Calculated properties

compound, space group, case, theory, remark, formation energy E_f [eV]
Y2C2IBr, -, "point defect Br_I^0 in a sheet, 24-atom cell, from the pure elements", PET-OMAD-S (machine-learned potential), -, -0.66
rock-salt LaSb, "Fm-3m, #225", "point defect H_i^0, 32-atom cell, Sb-rich", PBEsol, -, 0.45
trigonal InGaN2, "P3m1, #156", "point defect v_In^0 (site 1 of 2), 32-atom cell, from the pure elements", PET-OMat-S (machine-learned potential), -, 5.82
trigonal In3P2As, "P3m1, #156", "point defect In_P^0 (site 2 of 2), 24-atom cell, from the pure elements", PET-OMat-S (machine-learned potential), -, 2.10
orthorhombic GeSi3O8, "Cmmm, #65", "point defect v_Si^0 (site 1 of 2), 24-atom cell, from the pure elements", MS2, doubtful: it includes the strain energy of another functional's geometry, 14.12
tetragonal AlPS2Se2, "P-4, #81", "point defect P_i^0, 24-atom cell, from the pure elements", PBE+D3(BJ), -, 1.22
cubic Be4CuCd, "F-43m, #216", "point defect v_Be^0, 24-atom cell, from the pure elements", PBE, -, 0.49
monoclinic Si2CGe, "Cm, #8", "point defect v_Ge^0 (site 3 of 3), 36-atom cell, from the pure elements", LDA, doubtful, 0.99